Relaxed structures from a DFT study of interstitial Ta at the perfect 60° dislocation in Si (Fd-3m)

They can include metastable forms and reference structures, such as a clean host or a free molecule. Learned potentials proposed many of the starting structures, and made any amorphous part.

The defect in the dipole's cell (Si576Ta, charge +1), relaxed in r2SCAN:
577
Lattice="18.2425 -18.9558 -1.0481 21.6862 18.9558 0.6063 0 0 15.3992" pbc="T T T"
Si 23.852 -0.427 -0.18
Si 26.024 0.42 -0.21
Si 17.598 -2.76 -0.068
Si 29.785 -1.33 -0.095
Si 19.846 -16.204 0.011
Si 22.126 -15.405 0.022
Si 20.03 -6.718 0.046
Si 22.236 -5.927 0.041
Si 15.453 -3.599 0.003
Si 22.044 -3.562 -0.045
Si 28.503 -3.324 0.023
Si 24.247 -2.771 -0.036
Si 15.585 -15.356 0.073
Si 15.685 -13.025 0.138
Si 22.28 -13.037 0.069
Si 24.55 -12.273 0.108
Si 17.882 -12.222 0.089
Si 17.899 -9.871 0.105
Si 24.578 -9.881 0.103
Si 20.104 -9.078 0.079
Si 13.487 -6.841 0.143
Si 26.792 -6.65 0.106
Si 15.626 -5.953 0.084
Si 11.29 -3.185 0.138
Si 13.534 -9.161 0.175
Si 26.827 -9.072 0.158
Si 29.023 -5.719 0.159
Si 11.335 -9.901 0.342
Si 10.89 -0.935 0.327
Si 31.944 -2.235 0.382
Si 9.123 -6.153 0.477
Si 38.831 -0.422 0.519
Si 32.557 0.003 0.538
Si 6.912 -6.804 0.596
Si 9.137 -3.865 0.584
Si 34.769 0.581 0.558
Si 35.07 2.878 0.747
Si 4.995 -2.754 0.752
Si 30.834 3.794 0.895
Si 33.033 6.745 0.888
Si 5.446 -0.417 0.967
Si 7.716 0.312 1.034
Si 1.177 0.408 0.975
Si 30.815 6.09 1.011
Si 8.409 2.623 1.13
Si 28.603 9.842 1.129
Si 28.794 2.784 1.26
Si 10.843 3.302 1.337
Si 10.843 5.758 1.29
Si 26.492 6.7 1.27
Si 26.428 9.046 1.267
Si 13.082 9.087 1.308
Si 24.311 13.044 1.341
Si 17.673 5.923 1.425
Si 24.314 5.906 1.368
Si 13.092 6.656 1.353
Si 19.888 6.712 1.42
Si 19.837 9.076 1.394
Si 15.337 9.891 1.371
Si 22.052 9.869 1.366
Si 22.1 12.229 1.391
Si 15.386 12.291 1.375
Si 17.667 13.038 1.414
Si 24.468 15.4 1.416
Si 15.615 2.734 1.488
Si 22.308 2.734 1.518
Si 17.823 3.556 1.505
Si 24.467 3.555 1.453
Si 17.852 15.406 1.47
Si 20.139 16.193 1.478
Si 13.962 -0.453 1.671
Si 20.519 -0.415 1.711
Si 16.099 0.395 1.657
Si 22.703 0.393 1.716
Si 29.324 0.425 1.688
Si 18.719 -3.567 1.875
Si 14.358 -2.806 1.922
Si 20.895 -2.763 1.863
Si 27.144 -0.351 1.855
Si 16.566 -16.224 1.982
Si 18.795 -15.399 1.955
Si 18.946 -13.038 2.006
Si 21.178 -12.242 1.998
Si 21.209 -9.877 2.005
Si 16.801 -9.087 2.037
Si 23.441 -9.094 2.02
Si 16.726 -6.738 2.011
Si 23.379 -6.72 1.982
Si 18.906 -5.925 1.964
Si 25.605 -5.913 2.022
Si 12.352 -3.913 2.043
Si 25.367 -3.55 1.98
Si 14.613 -12.236 2.076
Si 14.62 -9.907 2.099
Si 27.969 -9.901 2.101
Si 30.206 -6.56 2.111
Si 12.426 -6.196 2.12
Si 27.549 -2.681 2.054
Si 32.504 -5.808 2.224
Si 10.234 -9.176 2.302
Si 32.694 -3.405 2.308
Si 10.222 -6.874 2.362
Si 35.043 -2.726 2.369
Si 5.865 -5.979 2.542
Si 8.119 -2.957 2.542
Si 35.596 -0.402 2.483
Si 37.848 0.39 2.482
Si 31.484 0.76 2.505
Si 5.936 -3.65 2.643
Si 34.032 3.669 2.703
Si 10.841 -0.901 2.771
Si 31.821 3.028 2.824
Si 34.095 5.985 2.794
Si 2.212 -0.408 2.903
Si 4.495 0.402 2.937
Si 8.565 -0.674 2.954
Si 4.97 2.741 2.995
Si 29.725 6.804 2.972
Si 29.696 9.109 3.029
Si 7.311 3.469 3.058
Si 7.426 5.862 3.09
Si 27.599 5.91 3.169
Si 9.712 6.615 3.191
Si 11.953 9.944 3.204
Si 25.331 9.876 3.187
Si 25.356 12.215 3.24
Si 12.147 2.634 3.316
Si 27.689 3.543 3.25
Si 14.283 5.894 3.297
Si 21.012 5.913 3.345
Si 16.516 6.71 3.336
Si 23.203 6.71 3.294
Si 16.477 9.093 3.302
Si 23.145 9.064 3.277
Si 18.72 9.869 3.318
Si 18.774 12.238 3.334
Si 21.019 13.028 3.327
Si 18.986 2.754 3.448
Si 25.544 2.767 3.403
Si 14.39 3.508 3.375
Si 21.174 3.555 3.426
Si 21.204 15.388 3.392
Si 23.448 16.209 3.37
Si 12.677 0.313 3.498
Si 17.206 -0.417 3.622
Si 19.37 0.407 3.611
Si 23.857 -0.416 3.686
Si 26.011 0.469 3.728
Si 15.466 -3.597 3.849
Si 22.021 -3.568 3.828
Si 11.21 -3.002 3.849
Si 17.608 -2.761 3.791
Si 19.854 -16.201 3.87
Si 15.512 -15.42 3.916
Si 22.128 -15.396 3.875
Si 22.284 -13.029 3.921
Si 17.859 -12.25 3.94
Si 20.094 -9.089 3.929
Si 20.025 -6.726 3.895
Si 15.63 -5.95 3.94
Si 22.232 -5.931 3.895
Si 24.213 -2.761 3.864
Si 15.653 -13.068 3.981
Si 24.553 -12.264 3.957
Si 17.887 -9.891 3.956
Si 24.588 -9.872 3.953
Si 26.843 -9.07 4.011
Si 13.505 -6.867 4.049
Si 26.819 -6.648 3.965
Si 29.073 -5.754 4.027
Si 29.044 -3.313 3.953
Si 13.547 -9.175 4.056
Si 11.341 -9.892 4.201
Si 31.521 -2.62 4.21
Si 9.13 -6.105 4.313
Si 6.919 -6.771 4.436
Si 9.128 -3.805 4.405
Si 38.858 -0.429 4.396
Si 32.25 -0.334 4.372
Si 34.54 0.42 4.4
Si 5.02 -2.757 4.617
Si 34.975 2.754 4.591
Si 33.032 6.759 4.748
Si 1.176 0.411 4.832
Si 30.813 3.817 4.804
Si 5.547 -0.43 4.859
Si 30.816 6.107 4.874
Si 7.888 0.289 4.972
Si 8.442 2.628 4.991
Si 28.602 9.875 4.972
Si 10.85 5.763 5.144
Si 26.457 6.774 5.064
Si 26.414 9.1 5.086
Si 10.86 3.31 5.196
Si 24.302 5.93 5.219
Si 13.097 6.661 5.2
Si 13.082 9.093 5.151
Si 19.837 9.077 5.242
Si 15.338 9.897 5.214
Si 22.054 9.869 5.211
Si 22.102 12.23 5.24
Si 15.379 12.299 5.211
Si 24.318 13.035 5.192
Si 15.604 2.737 5.332
Si 28.741 2.924 5.262
Si 24.442 3.582 5.313
Si 17.67 5.923 5.273
Si 19.888 6.711 5.267
Si 17.667 13.034 5.262
Si 17.868 15.399 5.332
Si 24.483 15.395 5.276
Si 20.149 16.189 5.336
Si 22.291 2.749 5.366
Si 17.819 3.554 5.352
Si 13.827 -0.494 5.49
Si 15.991 0.388 5.486
Si 20.513 -0.413 5.555
Si 22.675 0.407 5.55
Si 18.712 -3.572 5.736
Si 20.884 -2.761 5.726
Si 27.239 -0.332 5.68
Si 16.543 -16.23 5.826
Si 18.781 -15.403 5.803
Si 21.178 -12.242 5.849
Si 23.396 -6.707 5.831
Si 18.909 -5.93 5.816
Si 12.275 -3.736 5.803
Si 25.5 -3.515 5.782
Si 14.355 -2.804 5.757
Si 27.756 -2.649 5.839
Si 18.942 -13.042 5.856
Si 14.61 -12.27 5.928
Si 21.214 -9.874 5.855
Si 16.799 -9.094 5.888
Si 23.45 -9.086 5.87
Si 16.73 -6.74 5.861
Si 12.378 -6.06 5.936
Si 25.629 -5.893 5.869
Si 14.63 -9.946 5.957
Si 27.972 -9.908 5.956
Si 30.221 -6.6 5.98
Si 10.239 -9.139 6.145
Si 32.513 -5.859 6.098
Si 32.641 -3.474 6.146
Si 10.214 -6.838 6.203
Si 35.002 -2.749 6.205
Si 35.541 -0.424 6.316
Si 37.811 0.385 6.322
Si 31.412 0.661 6.295
Si 5.882 -5.969 6.398
Si 8.185 -2.954 6.414
Si 29.118 0.846 6.389
Si 5.986 -3.638 6.507
Si 34.027 3.637 6.549
Si 31.84 2.947 6.649
Si 34.09 5.961 6.637
Si 2.196 -0.412 6.744
Si 4.458 0.41 6.752
Si 4.97 2.743 6.84
Si 29.711 6.859 6.813
Si 8.774 -0.73 6.91
Si 7.312 3.481 6.9
Si 7.426 5.869 6.936
Si 29.701 9.155 6.872
Si 27.576 3.862 7.047
Si 27.516 6.144 7.018
Si 9.712 6.614 7.042
Si 25.339 9.872 7.047
Si 14.282 5.888 7.149
Si 23.199 6.728 7.146
Si 23.145 9.078 7.13
Si 11.959 9.921 7.065
Si 25.371 12.215 7.095
Si 12.153 2.604 7.176
Si 25.556 2.786 7.233
Si 14.391 3.5 7.229
Si 21.011 5.92 7.197
Si 16.516 6.709 7.186
Si 16.475 9.094 7.151
Si 18.72 9.865 7.17
Si 18.768 12.234 7.187
Si 21.015 13.02 7.179
Si 21.198 15.38 7.25
Si 23.438 16.202 7.219
Si 18.979 2.76 7.299
Si 21.167 3.561 7.279
Si 17.185 -0.411 7.436
Si 12.748 0.289 7.423
Si 19.355 0.41 7.44
Si 23.801 -0.405 7.503
Si 25.944 0.439 7.496
Si 17.577 -2.756 7.629
Si 19.846 -16.208 7.717
Si 22.127 -15.406 7.725
Si 20.03 -6.724 7.745
Si 22.239 -5.926 7.741
Si 15.438 -3.595 7.701
Si 22.069 -3.561 7.654
Si 24.279 -2.742 7.668
Si 15.508 -15.429 7.772
Si 15.652 -13.079 7.836
Si 22.284 -13.036 7.771
Si 17.855 -12.25 7.789
Si 24.554 -12.269 7.809
Si 17.888 -9.891 7.805
Si 24.591 -9.874 7.804
Si 20.096 -9.086 7.779
Si 13.488 -6.831 7.841
Si 26.828 -6.644 7.814
Si 15.625 -5.947 7.783
Si 29.073 -3.298 7.829
Si 11.291 -3.178 7.839
Si 13.539 -9.148 7.872
Si 26.845 -9.069 7.861
Si 29.082 -5.75 7.88
Si 11.342 -9.875 8.039
Si 10.893 -0.929 8.028
Si 31.528 -2.622 8.068
Si 9.123 -6.14 8.178
Si 38.826 -0.43 8.248
Si 32.242 -0.322 8.217
Si 6.911 -6.785 8.298
Si 9.138 -3.855 8.284
Si 34.523 0.403 8.252
Si 34.977 2.736 8.435
Si 5.002 -2.759 8.453
Si 30.811 3.852 8.589
Si 33.036 6.778 8.578
Si 5.453 -0.422 8.669
Si 7.722 0.309 8.734
Si 1.175 0.401 8.69
Si 30.822 6.135 8.691
Si 29.052 0.894 8.849
Si 8.412 2.62 8.83
Si 28.596 9.867 8.832
Si 28.652 3.147 8.944
Si 10.847 3.299 9.038
Si 10.845 5.753 8.991
Si 26.438 6.806 8.987
Si 13.085 9.075 9.009
Si 26.402 9.12 8.981
Si 24.317 13.027 9.043
Si 24.443 3.588 9.142
Si 17.674 5.931 9.127
Si 24.292 5.936 9.071
Si 13.096 6.649 9.053
Si 19.892 6.713 9.122
Si 19.838 9.077 9.095
Si 15.341 9.88 9.076
Si 22.055 9.869 9.067
Si 22.1 12.226 9.092
Si 15.385 12.275 9.085
Si 17.664 13.028 9.12
Si 24.479 15.386 9.117
Si 15.617 2.74 9.189
Si 22.291 2.751 9.217
Si 17.824 3.563 9.207
Si 17.832 15.396 9.184
Si 20.127 16.186 9.186
Si 13.964 -0.448 9.374
Si 20.489 -0.41 9.403
Si 27.165 -0.291 9.441
Si 16.101 0.401 9.361
Si 22.66 0.408 9.398
Si 20.871 -2.76 9.533
Si 18.777 -15.403 9.649
Si 18.701 -3.571 9.559
Si 25.5 -3.499 9.623
Si 14.355 -2.8 9.625
Si 16.54 -16.237 9.678
Si 18.939 -13.042 9.703
Si 21.175 -12.24 9.695
Si 21.214 -9.872 9.702
Si 16.791 -9.097 9.733
Si 23.45 -9.081 9.717
Si 16.719 -6.745 9.706
Si 23.398 -6.702 9.676
Si 18.898 -5.929 9.658
Si 25.631 -5.883 9.711
Si 12.35 -3.907 9.744
Si 27.747 -2.607 9.685
Si 14.592 -12.258 9.766
Si 14.611 -9.923 9.792
Si 27.971 -9.914 9.805
Si 30.217 -6.608 9.831
Si 12.429 -6.188 9.819
Si 10.238 -9.159 10
Si 32.504 -5.854 9.959
Si 32.611 -3.465 10.019
Si 31.159 0.716 10.024
Si 10.225 -6.86 10.063
Si 34.978 -2.745 10.068
Si 8.122 -2.956 10.246
Si 35.489 -0.415 10.188
Si 37.775 0.384 10.18
Si 5.865 -5.977 10.251
Si 5.941 -3.65 10.349
Si 31.785 2.94 10.442
Si 33.987 3.624 10.369
Si 10.845 -0.9 10.474
Si 34.074 5.951 10.468
Si 2.225 -0.415 10.603
Si 4.504 0.398 10.637
Si 8.569 -0.674 10.656
Si 4.974 2.738 10.694
Si 29.725 6.835 10.657
Si 29.701 9.134 10.725
Si 7.314 3.466 10.757
Si 7.428 5.858 10.789
Si 27.633 3.739 10.942
Si 27.558 6.053 10.89
Si 9.713 6.607 10.892
Si 11.957 9.915 10.915
Si 25.329 9.883 10.928
Si 12.149 2.634 11.019
Si 14.284 5.894 11.002
Si 16.518 6.711 11.043
Si 23.2 6.719 11.007
Si 16.477 9.095 11.014
Si 23.142 9.071 10.988
Si 18.722 9.866 11.023
Si 18.774 12.234 11.041
Si 25.356 12.219 10.962
Si 21.02 13.022 11.03
Si 25.544 2.802 11.074
Si 14.392 3.509 11.079
Si 21.175 3.558 11.135
Si 21.011 5.916 11.056
Si 21.211 15.381 11.089
Si 23.456 16.201 11.067
Si 12.68 0.313 11.202
Si 18.987 2.757 11.154
Si 17.21 -0.415 11.327
Si 23.839 -0.395 11.334
Si 19.375 0.409 11.319
Si 25.988 0.489 11.321
Si 15.466 -3.598 11.547
Si 22.006 -3.567 11.468
Si 17.608 -2.761 11.485
Si 24.188 -2.748 11.458
Si 19.85 -16.201 11.558
Si 15.487 -15.427 11.607
Si 22.126 -15.397 11.568
Si 22.282 -13.031 11.616
Si 17.849 -12.254 11.635
Si 24.585 -9.875 11.65
Si 20.09 -9.091 11.624
Si 20.021 -6.728 11.587
Si 15.628 -5.953 11.637
Si 22.226 -5.93 11.58
Si 11.212 -3.001 11.555
Si 15.64 -13.074 11.674
Si 24.551 -12.266 11.653
Si 17.882 -9.894 11.651
Si 26.839 -9.074 11.707
Si 13.504 -6.873 11.745
Si 26.812 -6.653 11.658
Si 29.062 -5.76 11.72
Si 29.012 -3.324 11.68
Si 13.544 -9.182 11.75
Si 11.339 -9.906 11.89
Si 31.462 -2.597 11.932
Si 9.133 -6.104 12.017
Si 31.995 -0.254 12.022
Si 6.922 -6.774 12.144
Si 9.13 -3.804 12.111
Si 38.846 -0.428 12.069
Si 34.379 0.435 12.08
Si 5.021 -2.757 12.321
Si 34.943 2.749 12.27
Si 30.829 3.782 12.434
Si 33.033 6.743 12.425
Si 1.169 0.412 12.515
Si 30.821 6.077 12.53
Si 5.553 -0.431 12.561
Si 7.891 0.289 12.674
Si 8.444 2.628 12.692
Si 28.783 2.765 12.709
Si 28.607 9.871 12.68
Si 10.85 5.762 12.846
Si 26.471 6.766 12.834
Si 26.423 9.097 12.835
Si 10.86 3.309 12.897
Si 24.309 5.93 12.929
Si 13.097 6.658 12.908
Si 13.084 9.088 12.866
Si 19.837 9.074 12.949
Si 15.337 9.897 12.933
Si 22.053 9.868 12.921
Si 22.103 12.228 12.946
Si 15.379 12.3 12.947
Si 24.317 13.038 12.907
Si 15.604 2.734 13.036
Si 24.455 3.581 13.002
Si 17.67 5.919 12.979
Si 19.887 6.708 12.976
Si 17.667 13.035 12.969
Si 17.866 15.4 13.011
Si 24.485 15.396 12.981
Si 20.148 16.189 13.02
Si 22.304 2.746 13.076
Si 17.82 3.55 13.058
Si 13.831 -0.499 13.194
Si 27.169 -0.362 13.224
Si 15.995 0.383 13.192
Si 20.542 -0.41 13.26
Si 22.716 0.405 13.251
Si 18.725 -3.569 13.424
Si 25.31 -3.57 13.39
Si 20.9 -2.761 13.402
Si 27.464 -2.703 13.387
Si 16.545 -16.219 13.512
Si 18.783 -15.402 13.492
Si 18.938 -13.042 13.55
Si 21.172 -12.248 13.544
Si 23.366 -6.732 13.523
Si 18.913 -5.927 13.511
Si 25.586 -5.925 13.549
Si 12.279 -3.746 13.506
Si 14.36 -2.81 13.46
Si 14.612 -12.263 13.624
Si 21.202 -9.883 13.551
Si 16.801 -9.09 13.585
Si 23.433 -9.104 13.565
Si 16.733 -6.738 13.558
Si 12.378 -6.072 13.636
Si 14.631 -9.941 13.653
Si 27.969 -9.899 13.655
Si 30.211 -6.564 13.683
Si 10.24 -9.163 13.842
Si 32.504 -5.795 13.82
Si 32.69 -3.384 13.83
Si 10.214 -6.857 13.903
Si 35.04 -2.719 13.887
Si 35.524 -0.381 13.961
Si 37.806 0.398 13.986
Si 5.883 -5.972 14.103
Si 8.183 -2.956 14.118
Si 31.29 0.705 14.08
Si 5.984 -3.641 14.211
Si 34.04 3.649 14.24
Si 31.844 2.978 14.325
Si 34.089 5.967 14.328
Si 2.192 -0.405 14.43
Si 4.456 0.413 14.445
Si 4.968 2.746 14.535
Si 29.754 6.811 14.5
Si 8.771 -0.732 14.614
Ta 28.798 0.994 14.557
Si 7.311 3.483 14.597
Si 7.425 5.872 14.634
Si 29.704 9.118 14.571
Si 27.7 3.62 14.698
Si 27.611 5.976 14.72
Si 9.711 6.621 14.741
Si 23.148 9.07 14.836
Si 11.956 9.943 14.769
Si 25.342 9.87 14.774
Si 25.372 12.215 14.81
Si 12.15 2.601 14.877
Si 25.576 2.758 14.923
Si 14.388 3.497 14.931
Si 14.28 5.885 14.853
Si 21.015 5.912 14.903
Si 16.513 6.704 14.89
Si 23.205 6.716 14.856
Si 16.475 9.087 14.858
Si 18.718 9.866 14.872
Si 18.771 12.234 14.888
Si 21.014 13.023 14.878
Si 21.196 15.383 14.939
Si 23.434 16.211 14.912
Si 18.987 2.751 15.002
Si 21.175 3.551 14.984
Si 17.199 -0.417 15.139
Si 12.744 0.284 15.122
Si 19.374 0.402 15.145
